Computed values

Q: What does LAK on r2SCAN geometries give for GaN (P63mc) with Te on 2.08% of the N sites (9.2×10²⁰ cm⁻³) (periodic array of neutral dopants, at the undoped r2SCAN lattice, no spin-orbit coupling) (remark: the same calculation in HSE06 missed its lab check)?
A: The free-carrier optical mass for light polarised along c (rigid-band host, equal electron concentration) is 0.390 m₀ and the optical effective mass perpendicular to the c axis (undoped host, rigid bands, same electron concentration) is 0.437 m₀.

Q: What does r2SCAN+rVV10 give for the reaction In(acac)2* + F* + Hacac(g) → In(acac)3* + HF(g) at a top In atom (originally bonded to 6 F) on (01-12) surface of InF3 (1.17 nm² slab cell) (remark: not checked against measurements; a state may be metastable; crowded by its periodic images)?
A: The energy change on ligand uptake is 0.86 eV.

Task: estimate the HSE06 result for an O vacancy with added S near the interface of amorphous Al2O3 on amorphous InGaZnO4 (0.6 Å into the amorphous Al2O3 from interface 1) (remark: one site in one model; not checked against measurements).
Answer: S binding energy at fixed charge state q = 0 (free-atom reference, positive = bound) 5.39 eV

Q: What does HSE06 on r2SCAN geometries give for an O atom (bonded to 1 In and 2 Ga; to 2 In and 1 Ga without the defect; 3.92 Å from the defect) at an O vacancy holding one H (charge -1; as H on metal; the missing O was bonded to 3 Ga; nearest metals Ga at 2.1 Å, Ga at 2.2 Å, Ga at 2.3 Å, Ga at 3.1 Å and Ga at 3.7 Å) in non-crystalline In-Ga oxide of metal composition In:Ga = 1:5 (remark: such values missed their lab check; a learned potential made the glass; metals trap two of the electrons, and in HSE06 such forms are almost never as stable as charge +1; includes a lasting rearrangement of the glass)?
A: The ¹⁷O quadrupole coupling constant (C_Q) is 5.65 MHz.

Task: estimate the HSE06 result for a defect pair of an Al substitutional on Zr and a H interstitial in m-O2Zr (ground-state configuration in each charge state) (remark: not checked against measurements).
Answer: lowest principal elastic dipole moment at charge -2 and E_F = E_v (positive sign: defect expands the lattice) -10.8 eV, intermediate principal value of the force dipole tensor (elastic dipole, positive for dilation of the crystal) in the -2 charge state, E_F at the valence band top -3.6 eV and largest principal value of the elastic dipole tensor in charge state -2 with the Fermi level at the VBM (positive for lattice expansion) 3.7 eV

Q: What does CCSD(T)//ωB97X-D3(BJ) give for the dissociative attachment process e + TaH2Cl2 → H⁻ + TaHCl2 in the gas phase (remark: not checked against measurements)?
A: The thermochemical threshold at 0 K is 2.25 eV.

Q: What does HSE06 on r2SCAN+rVV10 geometries give for AlN, layered hexagonal, buckling suppressed by constraint, Sc dopant on 8.33% of cation sites (in-plane lattice fixed to that of wurtzite (0001) at +2% biaxial strain, one Al44Sc4N48 special quasirandom structure) (remark: this method missed its lab check)?
A: The calculated band gap E_g (counting any defect levels) is 3.90 eV.

Task: estimate the rev-vdW-DF2 result for the dissociation of adsorbed CH2CCH into adsorbed CHCCH and H on Mo(111) (remark: not checked against measurements).
Answer: Δ_rE for separately adsorbed species -0.10 eV

Task: estimate the r2SCAN result for interstitial Ti in C (Fd-3m) (remark: the spin is unsure; a lower state may be missing).
Answer: number of singly occupied orbitals in the +2 charge state 0.0, number of singly occupied orbitals in the +1 charge state 1, number of singly occupied orbitals in the 0 charge state 0.0, number of singly occupied orbitals in the -1 charge state 1, number of singly occupied orbitals in the -2 charge state 0.0 and Ti site-projected magnetic moment inside the PAW augmentation sphere, defect charge +1 0.25 μ_B

Task: estimate the ωB97M-V//ωB97X-D3(BJ) result for the gas-phase dissociation C3F6⁻ → CF2CFCF2⁻ + F (parent molecule: hexafluoropropene) (remark: not checked against measurements).
Answer: dissociation energy at 0 K 3.90 eV

Task: estimate the LAK on r2SCAN geometries result for an O atom (bonded to 2 In and 1 Ga; 3.87 Å from the defect) at an O vacancy (charge 0; the missing O was bonded to 2 In and 2 Zn; nearest metals In at 1.3 Å, In at 1.8 Å, Zn at 2.3 Å, Zn at 2.7 Å and Ga at 3.5 Å) in amorphous indium gallium zinc oxide with an atomic ratio of In:Ga:Zn = 2:1:1 (remark: such values missed their lab check; a learned potential made the glass; includes a lasting rearrangement of the glass).
Answer: ¹⁷O quadrupole coupling constant (C_Q) 5.24 MHz

Task: estimate the harmonic transition-state theory on r2SCAN+rVV10//rev-vdW-DF2 result for the reaction CH3OH* → CH3O* + H* on Ru(0001) precovered with 1.9 (EtCp) per nm² (1.59 nm² cell) (remark: the same calculation in rev-vdW-DF2 missed its lab check on clean surfaces' barriers; any barrier to entering the layer is left out).
Answer: decadic logarithm of the reactive sticking coefficient at 300 °C in the absence of blocking by the layer -1.6

Q: What does HISS give for V_O + H near the interface of a-SiO2 on a-InGaZnO4 (model 2) (in the amorphous InGaZnO4, 2.3 Å away from interface 1) (remark: one site in one model; the defect moves or rebonds away from this site; an unsure charge correction; a lower structure may be missing; the passivant doesn't stay bonded at the defect; a nearby site is lower; a lower state of another sort isn't counted; includes a wider rearrangement of the stack; not checked against measurements)?
A: The detachment energy of hydrogen as a free atom when the Fermi level lies at the valence band edge of amorphous InGaZnO4 is 5.76 eV, the H binding energy with E_F at midgap of a-InGaZnO4 (free-atom reference, positive = bound) is 3.99 eV and the detachment energy of hydrogen as a free atom when the Fermi level lies at the conduction band edge of amorphous InGaZnO4 is 2.21 eV.

Q: What does B2GP-PLYP-D3(BJ)//ωB97X-D3(BJ) give for Cl⁻ formation from gaseous B(GeH3)Cl2 by electron-induced ion-pair dissociation, leaving B(GeH3)Cl⁺ (remark: not checked against measurements)?
A: The thermochemical threshold at 0 K is 8.30 eV.

Task: estimate the RPBE//rev-vdW-DF2 result for the reaction Ru(Me-amd)(CO)2* → Ru(CO)2* + Me-amd* on Ru/Si-terminated CsCl-type RuSi(110) (Me-amd: N,N'-dimethylacetamidinate) (remark: the saddle has no imaginary mode on a rigid slab; the surface itself rearranges).
Answer: E_TS − E_IS, with the adsorbed reactant as initial state 0.37 eV

Q: What does LAK on r2SCAN geometries give for an O atom (neighbours Ga at 1.83 Å (which has 4 O), Zn at 2.06 Å (4 O), In at 2.14 Å (5 O), Zn at 2.16 Å (5 O); 2.58 Å from the defect) at an O vacancy (charge +2; the missing O was bonded to 2 In and 1 Ga; nearest metals In at 2.2 Å, Ga at 2.3 Å, In at 2.6 Å, In at 3.0 Å and Ga at 3.4 Å) in amorphous indium gallium zinc oxide with an atomic ratio of In:Ga:Zn = 3:2:1 (remark: such values missed their lab check; a learned potential made the glass)?
A: The ¹⁷O quadrupole coupling constant (C_Q) is 2.46 MHz and the EFG tensor asymmetry is 0.63.

Task: estimate the r2SCAN+rVV10 result for a Cl atom (bonded to 3 Zn of the surface) of reacted MoO2Cl2 (split into ClMoO2 (on F, O and Zn) and Cl (on Zn)) on fluorinated wurtzite ZnO(10-10), with 11.9 F per nm² (coverage 0.75 per nm²) (remark: the surface is metastable, as it has a lower form; other products may be lower).
Answer: distance from Cl to the nearest surface Zn atom 2.35 Å, maximum Cl–Zn bond distance to the substrate 2.49 Å and z − z(top heavy atom of the adsorbate-free surface) -0.8 Å

Q: What does RPBE on r2SCAN geometries give for the γ-line for a rigid shift of 1/2[110] on the (001) plane of CTa (Fm-3m) (remark: not checked against measurements)?
A: The unstable SFE with out-of-plane relaxation only is 2223 mJ/m².

Q: What does PBEsol on rescaled r2SCAN geometries give for cleavage along the (311) plane of Al (Fm-3m) (cut across the 1.20 Å interlayer gap) (remark: not checked against measurements)?
A: The ideal work of separation to form two surfaces relaxed with (1×1) periodicity is 2.29 J/m^2, the ideal work of separation W_sep to create two unrelaxed surfaces is 2.34 J/m^2 and the ideal cleavage strength (rigid separation, estimated at the opening where the r2SCAN stress peaks) is 13.0 GPa.

Task: estimate the PBE0-D3(BJ)//ωB97X-D3(BJ) result for the reaction V(O)H(g) + e⁻ → VH⁻(g) + O(g) (remark: not checked against measurements).
Answer: thermochemical threshold at 0 K 5.61 eV

Task: estimate the r2SCAN+rVV10 result for a surface Co atom (bonded to 9 Co, and to Cl of the adsorbate; 0.1 Å above the adsorbate-free surface's top heavy atom; one of 7 alike) beside reacted Si2Cl6 (split into Cl3Si2 (on Co) and 3 × Cl (on Co)) on Co(0001) (clean surface) (1.19 nm⁻² coverage) (remark: other products may be lower).
Answer: minimum bond distance r_min(Co–Co) 2.41 Å, largest bond length d(Co–Co) 2.52 Å and bond length between surface Co and adsorbate Cl 2.37 Å

Q: What does ωB97M-V//ωB97X-D3(BJ) give for the gas-phase electron-impact dissociative ionization GeCl3Br + e⁻ → Br⁺ + GeCl3 + 2e⁻ (remark: not checked against measurements)?
A: The thermochemical threshold at 0 K is 14.80 eV.

Task: estimate the r2SCAN molecular dynamics result for the germanium recoil atom in Ge (Fd-3m) (primary knock-on atom with 4 bonds to Ge, given 17.2 eV of kinetic energy along [-1 -0.52 -0.09], 43° from head-on with a bonded neighbor, aimed 1.2 Å wide of the Ge atom 3.8 Å ahead, one 144-atom simulation at 0 K).
Answer: distance of the primary knock-on atom (PKA) from its initial position at 664.62 fs 4.32 Å and distance of the primary knock-on atom (PKA) from its initial position at 1002.12 fs 4.27 Å

Q: What does HSE06 ΔSCF on r2SCAN geometries give for an O atom (neighbours Ga at 2.00 Å (which has 5 O), Zn at 2.10 Å (4 O), In at 2.14 Å (5 O), In at 2.43 Å (6 O); 1.91 Å from the defect) at an O vacancy (charge +2; the missing O was bonded to 2 In and 2 Ga; nearest metals Ga at 2.0 Å, Ga at 2.3 Å, In at 2.5 Å, In at 2.5 Å and Ga at 3.0 Å) in amorphous InGaZnO4 generated with a cooling rate of 3 K/ps (remark: not checked against measurements; a learned potential made the glass; without the cell's charged background, about 0.2 eV higher per unit of positive charge)?
A: The O 1s core-level binding energy shift relative to the O average in the defect-free film is 0.31 eV.

Task: estimate the a collision-limit estimate on PBE0-D3(BJ) result for the gas-phase reaction Zn(NEt2)2 → Zn(NEt2) + NEt2 (remark: not checked against measurements).
Answer: upper limit of log10 k∞ (k∞ in s⁻¹) at 200 °C -11.4, upper limit of log10 k∞ (k∞ in s⁻¹) at 300 °C -5.8 and upper limit of log10 k∞ (k∞ in s⁻¹) at 400 °C -1.9

Q: What does rev-vdW-DF2 give for NH3 on Al-terminated Al3Ti(110)?
A: The minimum adsorbate–surface N–Al distance is 2.10 Å and the N–H bond distance in the adsorbate is 1.03 Å.

Task: estimate the r2SCAN+rVV10 result for one He atom in amorphous Si4O5N2 (at one cell's bottleneck, in a ring of 6 Si, 1 N and 5 O atoms, centred 2.13 Å from the nearest atom of the undisturbed glass, closest contact He to O 2.27 Å) (remark: a learned potential made the glass).
Answer: diffusion jump length λ 5.4 Å, maximum net host-atom displacement Δr_max for the jump 0.0 Å, ΔE‡ for that one hop from the shallower to the deeper site (coarser settings) 0.37 eV and activation energy for that single hop out of the deeper well (coarser computational settings) 0.38 eV

Task: estimate the transition-state theory on r2SCAN+rVV10 (no better than guessing on published processes) result for the initial uptake of hydridodimethylaluminium with no inhibitor on uncovered Cu(111) compared with a SiOCH surrogate, methylated amorphous SiO2 carrying 2.8 Si-bound CH3 and 1.4 OH per nm² (under 10 Pa of precursor) (remark: this method missed its lab check on sticking probabilities; first steps on ideal surfaces, not a film's selectivity; one patch of a glass that a learned potential made; the slab may have a lower form; this approach missed its lab check on selectivity; uptake on Cu(111) may be too high).
Answer: log10 of the Cu(111)/SiOCH uptake rate ratio at 150 °C 0.0, log10 of the Cu(111)/SiOCH uptake rate ratio at 250 °C 0.0 and log10 of the Cu(111)/SiOCH uptake rate ratio at 350 °C 0.0

Q: What does r2SCAN give for a dangling bond on a Ge atom back-bonded to three Ge atoms, with F added, near the interface between SiO2 and Ge(001) (distance from interface 1 into the Ge: 0.7 Å) (remark: one site in one model; the site was built around H, so may be tight; a lower structure may be missing; not checked against measurements)?
A: The ΔE_pass (molecular F2 reference, E_F at Ge midgap, negative if exothermic) is -3.46 eV and the HF passivation energy E_pass with 1/2 H2 evolved (E_F = E_v + E_g/2 of Ge, exothermic if negative) is -0.64 eV.

Task: estimate the HSE06 result for Sb on Ga's site in free-standing monolayer GaS (remark: such sites, shapes and spins missed their lab check).
Answer: μ_spin, net, at charge +2 0.0 μ_B, d_min(Sb–S) in charge state +2 2.41 Å, Sb Bader charge, charge state +2 1.11 e, μ_spin, net, at charge +1 1 μ_B, d_min(Sb–S) in charge state +1 2.44 Å and Sb Bader charge, charge state +1 0.87 e

Task: estimate the r2SCAN result for Si at the Σ3 (111)[1-10] symmetric tilt grain boundary in bcc W (one solute atom per 0.70 nm²) (remark: this method missed its lab check).
Answer: segregation energy at the most stable site, relative to a substitutional site in bulk W (negative = favorable segregation) -1.65 eV

Task: estimate the LDA result for monoclinic ZrO2 (P21/c) alloyed with La and Ta at 6.25% and 6.25% of the metal sites, respectively (film constrained in plane to the (001) net of the polar phase, biaxially strained by +2%, own lowest-energy orientation, alloy modeled by one Zr28La2Ta2O64 SQS) (remark: not checked against measurements).
Answer: ⟨ε^S⟩, static relative permittivity 20.8, low-frequency clamped dielectric constant normal to the film, long and twofold axes in-plane 24.0, mean electronic dielectric constant 5.30, smallest principal value of ε_r^S (static) 17.3, intermediate principal static dielectric constant at constant strain 21.1 and maximum principal static dielectric constant, strain-clamped 24.2